Q: What does r²SCAN+U give for CeYbAl2O6 (space group Imm2, #44)?
A: The resistivity × MFP, worst axis is 442 ×10⁻¹⁶ Ω m².

Q: What does DFT (r2SCAN) give for Ti3Nb2Al3 (space group Immm, #71)?
A: The logarithmic volume derivative of the magnetic moment is 3.58 and the bulk modulus (K) is 129 GPa.

Task: estimate the r²SCAN+SOC result for NaLiSnAs2 (space group C2/m, #12).
Answer: valence-band spin splitting Δ_v 0.00 meV, coefficient α of the SOC-induced valence-band spin splitting 0.00 eV Å, conduction band spin-splitting energy 0.00 meV and CB spin-splitting coefficient α 0.00 eV Å

Q: What does r²SCAN+rVV10 give for KHgSbBr6 (space group P312, #149)?
A: The shortest Hg–Br bond length is 2.82 Å, the shortest Sb–Br bond length is 2.82 Å and the shortest K–Br bond length is 3.23 Å.

Q: What does r²SCAN+U give for Ac2NiOsO8 (space group P-1, #2)?
A: The absolute value of the spin moment μ_S at the Ni site (SOC included) is 1.51 Bohr magnetons.

Q: What does r²SCAN+U give for Fe17O18 (space group P-1)?
A: The 45 component of the elastic stiffness tensor in Voigt notation is 2.5 GPa, the 46 component of the elastic stiffness tensor in Voigt notation is 1.3 GPa and the 56 component of the elastic stiffness tensor in Voigt notation is 3.4 GPa.

Task: estimate the DFT (r2SCAN) result for ZnSnF4 (space group C2/c).
Answer: CBM effective mass 1.20 m_0

Task: estimate the r²SCAN+U result for AgCrF5 (space group C2/m).
Answer: electron effective mass along [010] 0.81 m_0, m_e* (4° from [100]) 2.9 m_0 and electron m* at 4° relative to the a–b plane normal 40 m_0

Task: estimate the DFT (r2SCAN) result for YCo2Sb2 (space group P4/nmm, #129).
Answer: total spin moment (SOC included) 0.80 μB per formula unit

Task: estimate the DFT (r2SCAN) result for YSc5Rh4 (space group P4/mmm, #123).
Answer: formation energy from the elements -0.8 eV per atom

Task: estimate the DFT (r2SCAN) result for CaAg2InS4 (space group I-42m, #121).
Answer: ⟨q_Bader⟩(Ag) 0.47 e, ⟨q_Bader⟩(Ca) 1.57 e, ⟨q_Bader⟩(In) 1.32 e and ⟨q_Bader⟩(S) -0.96 e

Task: estimate the DFT (r2SCAN) result for YCo4Sb2 (space group P4_2/mnm, #136).
Answer: magnetization 0.63 T and P(E_F) -46 %